Simulation summary

formula	space group	case	method	remark	result
surface Si vacancy on Ca/Si-terminated CaSi(001) (CrB structure)	-	ideal bulk-truncated surface	PBEsol + transition-state theory with r2SCAN vibrations	the same calculation in r2SCAN missed its lab check on pure metals' adatoms; may not be converged with the cell's size; this ideal face wouldn't be stable in equilibrium	log10 of the defect diffusion coefficient along [100] in cm²/s at 300 °C -14.4
RhAl	Pm-3m	Al on Rh's site paired with one Rh vacancy	RPBE + transition-state theory with r2SCAN vibrations	the same calculation in r2SCAN missed its lab check on diffusion in compounds	log10 D_d (D_d in cm²/s, diffusivity of the defect itself, T = 300 °C) -28.5
Al_ad on Ca-terminated C15-Al2Ca(111)	-	topmost atoms moved to the most favorable positions found, as-cut periodicity retained	r2SCAN + transition-state theory with r2SCAN vibrations	this method missed its lab check on pure metals' adatoms; uses lower magnetic states in which it wasn't relaxed; this form of the face wouldn't be stable in equilibrium	log10[D_defect (cm²/s)] at T = 300 °C -7.8; log₁₀ δD (surface mass transport, cm³/s, 100 °C, stoichiometric) -30.2; log₁₀ δD (surface mass transport, cm³/s, 300 °C, stoichiometric) -22.7; log₁₀ δD (surface mass transport, cm³/s, 400 °C, stoichiometric) -20.7
Pd2Si	P-62m	interstitial Si	PBEsol + transition-state theory with r2SCAN vibrations	the same calculation in r2SCAN missed its lab check on diffusion in compounds; the barrier is too low for transition-state theory; the vibrations may not be converged with the k-points; the crystal distorts easily, so it may depend on the cell; may be far off, as the crystal is nearly unstable	log10(D_defect,c / cm² s⁻¹) at 300 °C -3.6
tetragonal Re2Al	I4/mmm, no. 139	Re vacancy (V_Re)	PBEsol + transition-state theory with an assumed prefactor	the same calculation in r2SCAN missed its lab check on diffusion in compounds; the path's top is no true saddle, so the barrier is a little low	log10 of the basal-plane defect diffusion coefficient in cm²/s at 300 °C -19.8
HfSi	Pnma	Hf on Si's site paired with one Si vacancy	r2SCAN + transition-state theory with r2SCAN vibrations	this method missed its lab check on diffusion in compounds; uses lower magnetic states in which it wasn't relaxed	log10(D_defect,c / cm² s⁻¹) at 300 °C -32.2
Si vacancy on Si-terminated fluorite CoSi2(311)	-	without reconstruction, thermodynamically most stable termination	r2SCAN + transition-state theory with r2SCAN vibrations	this method missed its lab check on pure metals' adatoms; the vibrations may not be converged with the k-points; this ideal face wouldn't be stable in equilibrium	log10 of the defect diffusion coefficient along [0-11] in cm²/s at 300 °C -7.4; log10 of the surface diffusion coefficient for mass transport times layer thickness, δD_s in cm³/s, at 100 °C along [0-11] for the stoichiometric crystal -23.1; log10 of the surface diffusion coefficient for mass transport times layer thickness, δD_s in cm³/s, at 300 °C along [0-11] for the stoichiometric crystal -19.1; log10 of the surface diffusion coefficient for mass transport times layer thickness, δD_s in cm³/s, at 400 °C along [0-11] for the stoichiometric crystal -18.0
cubic IrAl	Pm-3m, no. 221	Al on Ir's site paired with one Ir vacancy	r2SCAN + transition-state theory with r2SCAN vibrations	this method missed its lab check on diffusion in compounds	log10 D_d (D_d in cm²/s, diffusivity of the defect itself, T = 300 °C) -37.1
cubic NiAl	Pm-3m, no. 221	Ni-Al divacancy	r2SCAN + transition-state theory with r2SCAN vibrations	this method missed its lab check on diffusion in compounds; its lowest form is 2 × Ni vacancy plus Ni on Al's site; a lower path may exist	log10 D_d (D_d in cm²/s, diffusivity of the defect itself, T = 300 °C) -15.8
Au adatom on Al/Au-terminated fluorite AuAl2(110)	-	ideal bulk-truncated surface	RPBE + transition-state theory with r2SCAN vibrations	the same calculation in r2SCAN missed its lab check on pure metals' adatoms; may depend on the cell's size; this ideal face wouldn't be stable in equilibrium	log10 of the defect diffusion coefficient along [-110] in cm²/s at 300 °C -6.5
the Cu vacancy on Al/Cu-terminated C2/m CuAl(100)	-	ideal cut, lowest-energy termination, cell with β = 125°	RPBE + transition-state theory with r2SCAN vibrations	the same calculation in r2SCAN missed its lab check on pure metals' adatoms; this ideal face wouldn't be stable in equilibrium	log10 of the defect diffusion coefficient along [0-10] in cm²/s at 300 °C -9.1
atomic aluminum adsorbed on the Al-terminated (101) surface of Al4Ca in the I4/mmm structure	-	without reconstruction, thermodynamically most stable termination	RPBE + transition-state theory with r2SCAN vibrations	the same calculation in r2SCAN missed its lab check on pure metals' adatoms; this ideal face wouldn't be stable in equilibrium	log10 of the defect diffusion coefficient along [010] in cm²/s at 300 °C -5.5